Calculated properties

Calculations on tetragonal perovskite SrHfO$_3$ with DFT-PBE yield a mean electron effective mass of 0.59 m_e.

Calculations on ScGaYAlN4 (Pm) with DFT-PBEsol yield a mean electron effective mass of 0.31 m_e.

With DFT-PBEsol, we obtain for Al$_3$AsP$_2$O$_{12}$ (No. 5) a mean electron effective mass of 0.81 m_e.

With DFT (r2SCAN), we obtain for a sheet of HfNI (R-3m) (2 layers) a mean electron effective mass of 0.66 m_e.